DFT results

delafossite YCuO2 (space group R-3m, rhombohedral) | r2SCAN meta-GGA | net magnetic moment: 0.00 μB/atom